Simulation summary

[r2SCAN+rVV10] NbPOCl8 (Pnma): field gradient Vzz (Nb) = 4.59 ×10²¹ V/m², field gradient's asymmetry (Nb) = 0.99, quadrupole coupling size (Nb) = 35.5 MHz, highest NQR line (Nb) = 5.41 MHz, field gradient Vzz (P) = -4.42 ×10²¹ V/m², field gradient's asymmetry (P) = 0.10
[DFT (r2SCAN)] Ba3LaInO6 (R-3c): quadrupole coupling size (La) = 158 MHz, highest NQR line (La) = 33.8 MHz, field gradient Vzz (In) = -3.04 ×10²¹ V/m², field gradient's asymmetry (In) = 0.00, quadrupole coupling size (In) = 56.7 MHz, highest NQR line (In) = 9.45 MHz
[DFT (r2SCAN)] HfNbNiGe2 (C2/m): reflectance (450 nm) = 48 %, reflectance (550 nm) = 50 %, reflectance (633 nm) = 50 %, reflectance (650 nm) = 50 %
[r2SCAN+U] K3YPu2O9 (C2): electrons per atom (filled shells, Pu 5f) = 4.7, band centre from the valence band top (filled shells, Pu 5f) = -2.09 eV, electrons per atom (filled shells, O 2p) = 4.6, band centre from the valence band top (filled shells, O 2p) = -2.36 eV
[hybrid DFT (HSE06)] YbFeF6 (R-3): calculated band gap = 5.24 eV
[DFT (r2SCAN)] Cu3Ag (R-3m): nearest neighbours (Cu–Cu) = 2.50 Å, nearest neighbours (Ag–Ag) = 2.67 Å
[DFT (r2SCAN)] Pd2CuAu3In3 (P-62m): mean Bader charge (Pd) = -0.43 e, mean Bader charge (Cu) = 0.22 e, mean Bader charge (Au) = -0.53 e, mean Bader charge (In) = 0.75 e
[DFT (r2SCAN)] LaMgGeSi (I4_1/amd): colour CIELAB (L*) = 76, colour CIELAB (a*) = 1, colour CIELAB (b*) = 0.00, colour CIELAB (C*) = 1